DFT results

trigonal GeGaPSe (#156) | rev-vdW-DF2 (remark: doubtful: the gap is so narrow that the bands may be inverted) | orientationally averaged effective hole mass (harmonic average): 0.139 m₀
hexagonal intermetallic TaCu5 (#189) | WC | electronic DOS in a window of about ±0.2 eV centered on the Fermi energy: 0.431 states/eV per atom
monoclinic HfNbSe2Te2 (#12), (100) biaxial strain, ε = -1% | r2SCAN+rVV10 | a: 14.68 Å | b-axis lattice constant: 3.652 Å | unit cell dimension c: 6.391 Å | mass per unit volume: 7.289 g/cm³ | mean nearest-neighbor separation: 2.690 Å | distance from niobium to the closest atom in its first coordination shell: 2.627 Å
TaW4ZrN6 (P-6m2), on the lattice of TaW4MoN6 | MGGAC | electronic DOS in a window of about ±0.4 eV centered on the Fermi energy: 0.389 states/eV per atom
CaCoAuSi2 (I-4m2) | r2SCAN meta-GGA | C13: 74.73 GPa | C33: 212.2 GPa | C44: 68.49 GPa | maximum spin magnetic moment on a single atom: 1.442 Bohr magnetons | VRH Poisson's ratio: 0.252 | longitudinal wave speed c_L in a polycrystal: 5.316 km/s
Au8In2Bi (P-1) | HSE06 hybrid DFT | calculated E_gap: 0.0 eV
NiAgPd2Sn2 (P3m1) | GGA-PBEsol | formation enthalpy: -0.3 eV/atom
monoclinic PbH4 (lead hydride) (#15), under an applied pressure of 1 GPa | r2SCAN+D3(BJ) | cell volume per atom: 13 Å3/atom
cubic Ir3CuN (iridium copper nitride) (#221) | DFT-LDA | formation enthalpy: 0.6 eV/atom
orthorhombic intermetallic K2LiBi (#63) | GGA-PBEsol | orientationally averaged effective hole mass (harmonic average): 1.395 m₀ | VRH shear modulus G: 8.27 GPa | isotropic Young's modulus in the Voigt–Reuss–Hill (VRH) scheme: 20.78 GPa | VRH Poisson's ratio: 0.256 | longitudinal wave speed c_L in a polycrystal: 2.740 km/s
cubic intermetallic Ti6RhPd (#200) | GGA-PBEsol | electronic DOS in a window of about ±0.2 eV centered on the Fermi energy: 1.418 states/eV per atom
tetragonal Ba2Pb4TiO8 (barium lead titanium oxide) (#139) | DD-r2SCANH | calculated E_gap: 1.4 eV
K2Fe2AlGaH12 (C2), -1.5% biaxial strain in the (001) plane | GGA-PBEsol | E_strain: 1.514 meV/atom | direction-averaged in-plane stress σ_ip (positive for tension): -1.308 GPa
Cs4K2SbP (P-6m2), +2% uniaxial strain along [0001] | SCAN (remark: doubtful) | orientationally averaged effective hole mass (harmonic average): 1.591 m₀
trigonal intermetallic Fe3Co2Pt (#164) | r2SCAN meta-GGA | total magnetic moment per atom: 2.3 μB per atom
BaCaZnP2 (Cmc21) | HSE06 hybrid DFT | m_e*: 0.33 m₀
Cu4ScInAl2S4Se4 (C2), +1% biaxial strain in the (100) plane | r2SCAN meta-GGA (remark: doubtful) | orientationally averaged effective hole mass (harmonic average): 0.932 m₀
orthorhombic Al3B4N5As2 (#44) | PET-OMAD-S (machine-learned potential) | bulk modulus: 198 GPa
monoclinic C2H12Ga2N2 (#14), under an applied pressure of 1.5 GPa | r2SCAN+D3(BJ) | cell volume per atom: 8 Å3/atom
NaNbS2 (P-6m2) | r2SCAN meta-GGA | m_e*: 0.57 m₀
CuInCl4 (C2/m) | r2SCAN+D3(BJ) | formation enthalpy: -1.1 eV/atom
monoclinic intermetallic Co2Pt (#12), UUDD spin arrangement | DFT-LDA | maximum spin magnetic moment on a single atom: 1.428 Bohr magnetons | energy relative to the state initialized with parallel spins: 202.9 meV per Co atom
hexagonal intermetallic Hf3IrPdIn3 (#174), (11-20) biaxial strain, ε = -2% | PET-OMat-S (machine-learned potential) | E_strain: 8.729 meV/atom | direction-averaged in-plane stress σ_ip (positive for tension): -3.515 GPa
monoclinic HfPtSSe3 (#8) | rev-vdW-DF2 | median optical excitation energy: 2.558 eV